r2SCAN gives CsGd(SeO4)2 [P-3] a ΔE_f of -1.67 eV/atom. r2SCAN predicts that PdNi₄La [Cmmm] has an optical reflectivity R at 450 nm of 56 %, an optical reflectivity R at 550 nm of 58 %, an optical reflectivity R at 633 nm of 60 % and an optical reflectivity R at 650 nm of 61 %. r2SCAN gives MoW₂V [P4/mmm] a principal component of the electric field gradient at the molybdenum site of 0.89 ×10²¹ V/m², an asymmetry parameter of the electric field gradient at Mo of 0.00, a magnitude of e²qQ/h at the Mo site of 0.473 MHz and a frequency of the uppermost Mo NQR line of 0.142 MHz. r2SCAN predicts that Sc4PdPt2Zn [R-3m] has a ΔE_f of -1.01 eV/atom. HSE06 predicts that NaScCr₂O₈·2H₂O [C2/c] has a theoretical electronic band gap of 4.20 eV. r2SCAN predicts that ZrCu2Zn3 [P6/mmm] has a minimum Zn–Zn interatomic distance of 2.47 Å, a distance between the nearest copper and zinc atoms of 2.50 Å and a distance between the nearest zirconium and copper atoms of 2.86 Å. r2SCAN predicts that RuMn₃Nb₂ [P6₃/mmc] has a ΔE_f of -0.15 eV/atom. r2SCAN predicts that NbMn4Ni15 [P4/mmm] has a distance between the nearest manganese and nickel atoms of 2.49 Å, a minimum Ni–Ni interatomic distance of 2.50 Å and a distance between the nearest niobium and nickel atoms of 2.53 Å.